Calculated properties

Q: What does r2SCAN with semicore states give for amorphous In-Zn oxide (In:Zn = 1:2) (defect-free) (remark: such values missed their lab check, which had only other elements; a learned potential made the glass)?
A: The mean size of the quadrupole coupling C_Q of ¹¹⁵In (mean over 7 quenched samples) is 206 MHz, the mean size of the quadrupole coupling C_Q of ¹¹⁵In (lowest of 7 quenched samples) is 190 MHz, the mean size of the quadrupole coupling C_Q of ¹¹⁵In (highest of 7 quenched samples) is 227 MHz and the scatter (1σ) of the mean size of the quadrupole coupling C_Q of ¹¹⁵In (over 7 quenched samples) is 14 MHz.

Task: estimate the HSE06 on r2SCAN geometries result for indium gallium oxide (amorphous, 1 In per 5 Ga) (defect-free) (remark: such values missed their lab check, which had only other elements; a learned potential made the glass).
Answer: mean size of the quadrupole coupling C_Q of ¹¹⁵In (mean over 8 quenched samples) 229 MHz, mean size of the quadrupole coupling C_Q of ¹¹⁵In (lowest of 8 quenched samples) 187 MHz, mean size of the quadrupole coupling C_Q of ¹¹⁵In (highest of 8 quenched samples) 255 MHz and scatter (1σ) of the mean size of the quadrupole coupling C_Q of ¹¹⁵In (over 8 quenched samples) 23 MHz

Task: estimate the r2SCAN with semicore states result for the 60 In atoms in indium zinc oxide (amorphous, 5 In per 1 Zn) (defect-free, quenched sample 3) (remark: such values missed their lab check, which had only other elements; a learned potential made the glass).
Answer: mean size of the quadrupole coupling C_Q of ¹¹⁵In (over all) 226 MHz, mean size of the quadrupole coupling C_Q of ¹¹⁵In (over the 28 bonded to 5 O) 232 MHz and mean size of the quadrupole coupling C_Q of ¹¹⁵In (over the 30 bonded to 6 O) 217 MHz

Q: What does LAK on r2SCAN geometries give for amorphous In-Ga-Zn oxide (In:Ga:Zn = 3:2:1) (defect-free) (remark: such values missed their lab check, which had only other elements; a learned potential made the glass)?
A: The mean size of the quadrupole coupling C_Q of ¹¹⁵In (mean over 8 quenched samples) is 203 MHz, the mean size of the quadrupole coupling C_Q of ¹¹⁵In (lowest of 8 quenched samples) is 186 MHz, the mean size of the quadrupole coupling C_Q of ¹¹⁵In (highest of 8 quenched samples) is 219 MHz and the scatter (1σ) of the mean size of the quadrupole coupling C_Q of ¹¹⁵In (over 8 quenched samples) is 13 MHz.